We ran r²SCAN+U on R-MnO2 (at 600 kelvin) and found that its median heat-carrier speed in the most thermally conductive direction is 3.8 km/s and its κ-weighted median phonon lifetime for transport along the most conductive direction is 5.6 ps.